{"formula": "gaseous isopropylamine (iPrNH2)", "case": "N atom (bonded to 2 H and C), molecule in isolation", "xc": "RPBE ΔSCF on r2SCAN+rVV10 geometries", "core-level N 1s binding energy (from the vacuum level, calibrated to one measured line) [eV]": 404.65, "core-level N 1s binding-energy shift (relative to N bonded to 3 H in gaseous NH3) [eV]": -0.87}
{"formula": "surface reaction HCOOH(ads) + F(ads) → HCOO(ads) + HF(ads) on Ir(111)", "xc": "harmonic transition-state theory on rev-vdW-DF2", "remark": "this method missed its lab check on barriers", "log10 of the backward rate constant in s⁻¹ (300 °C, per site at unit coverages)": 7.2}